First-principles data

formula	case	functional	remark	result
reaction of the F⁻ anion with the silicon nitride model compound SiF₃-NHSi(NH₂)₃ to break the Si–N bond under aqueous conditions	3 further explicit waters, etchant at 1 mol/L, associative path	ωB97M-V/SMD//B3LYP-D4	this method missed its lab check	Gibbs energy of the third intermediate relative to the separated reactants (adduct, 25 °C) -2.7 kJ/mol; Gibbs energy of the fourth transition state relative to the separated reactants (H transfer, 25 °C) 15.8 kJ/mol; Gibbs energy of the fourth intermediate relative to the separated reactants (adduct, 25 °C) -52.0 kJ/mol; Gibbs energy of the fifth transition state relative to the separated reactants (Si-N breaks, 25 °C) -24.0 kJ/mol; Gibbs energy of the product complex relative to the separated reactants (25 °C) -49.4 kJ/mol
attack of aqueous F⁻, accompanied by NH₄⁺, on SiO₂ (modeled by the Si(OH)F₂-OSi(OH)₃ cluster) with rupture of the Si–O bond	3 further explicit waters, etchant at 1 mol/L, its parts already together, associative path	PBE0-D3(BJ)/SMD//B3LYP-D4	this method missed its lab check	Gibbs energy of the third intermediate relative to the separated reactants (adduct, 25 °C) 34.2 kJ/mol; Gibbs energy of the product complex relative to the separated reactants (25 °C) -13.2 kJ/mol
the aqueous cleavage of the Si-N bond of Si(NH2)3-NHSi(OH)3 (a cluster model of silicon nitride) by HF with H3O⁺	3 further explicit waters, etchant at 1 mol/L, its parts already together, associative path	ωB97M-V/SMD//B3LYP-D4	this method missed its lab check	Gibbs energy of the third intermediate relative to the separated reactants (adduct, 25 °C) -100.1 kJ/mol; Gibbs energy of the fifth transition state relative to the separated reactants (H transfer, 25 °C) -119.1 kJ/mol; Gibbs energy of the fifth intermediate relative to the separated reactants (adduct, 25 °C) -148.3 kJ/mol; Gibbs energy of the sixth intermediate relative to the separated reactants (adduct, 25 °C) -129.1 kJ/mol; Gibbs energy of the seventh transition state relative to the separated reactants (Si-N breaks, 25 °C) -105.7 kJ/mol
aqueous Zr-O scission with HF as the etching species (Zr(OH)₃-OZr(OH)₃ cluster for ZrO₂)	4 further explicit waters, etchant at 1 mol/L, a path on which the metal first binds the new group	r²SCAN-D4/SMD//B3LYP-D4	this method missed its lab check; includes the metal's uptake of water; the metal may hold too few waters; forms with a further bridge, which can be much lower, were left out	Gibbs energy of the third intermediate relative to the separated reactants (with the bond whole and a new group other than water on the metal, 25 °C) -85.3 kJ/mol; Gibbs energy of the fourth transition state relative to the separated reactants (Zr-O breaks, 25 °C) -83.0 kJ/mol; Gibbs energy of the product complex relative to the separated reactants (25 °C) -108.9 kJ/mol
breaking of the Sc-O bond in a cluster model of Sc₂O₃, ScCl₂(H₂O)-OSc(OH)₂(H₂O), on reaction with HF₂⁻ in the aqueous phase	3 further explicit waters, etchant at 1 mol/L, a path on which the metal first binds the new group	r²SCAN-D4/SMD//B3LYP-D4	this method missed its lab check; includes the metal's uptake of water; the metal may hold too few waters; forms with a further bridge, which can be much lower, were left out	Gibbs energy of the third intermediate relative to the separated reactants (with the bond whole and a new group other than water on the metal, 25 °C) -133.4 kJ/mol; Gibbs energy of the fourth transition state relative to the separated reactants (Sc-O breaks, 25 °C) -113.2 kJ/mol; Gibbs energy of the product complex relative to the separated reactants (25 °C) -138.2 kJ/mol
breaking of the Si-N bond in a cluster model of SiCN, Si(CH₃)₂(NH₂)-NHSiH₃, on reaction with H₂F₃⁻ in the aqueous phase	3 further explicit waters, etchant at 1 mol/L, associative path	ωB97M-V/SMD//B3LYP-D4	this method missed its lab check	Gibbs energy of the third intermediate relative to the separated reactants (adduct, 25 °C) -21.1 kJ/mol; Gibbs energy of the product complex relative to the separated reactants (25 °C) -65.4 kJ/mol
aqueous cleavage of the Si-O bond of Si(OH)₃-OSi(CH₃)₃ (a cluster model of a silylated oxide or low-k film) by HF with H₃O⁺	3 further explicit waters, etchant at 1 mol/L, its parts already together, associative path	PBE0-D3(BJ)/SMD//B3LYP-D4	this method missed its lab check	Gibbs energy of the third intermediate relative to the separated reactants (adduct, 25 °C) 37.3 kJ/mol; Gibbs energy of the fourth transition state relative to the separated reactants (Si-O breaks, 25 °C) 40.9 kJ/mol; Gibbs energy of the product complex relative to the separated reactants (25 °C) 12.0 kJ/mol
the aqueous cleavage of the Si-O bond of SiF3-OGa(OH)2(H2O) (a cluster model of a silicate of Ga) by HF with H3O⁺	3 further explicit waters, etchant at 1 mol/L, its parts already together, associative path	LC-ωPBE-D3(BJ)/SMD//B3LYP-D4	this method missed its lab check; includes the metal's uptake of water; the metal may hold too few waters; forms with a further bridge, which can be much lower, were left out	Gibbs energy of the third intermediate relative to the separated reactants (adduct, 25 °C) -63.3 kJ/mol; Gibbs energy of the fourth transition state relative to the separated reactants (Si-O breaks, 25 °C) -16.7 kJ/mol; Gibbs energy of the product complex relative to the separated reactants (25 °C) -36.4 kJ/mol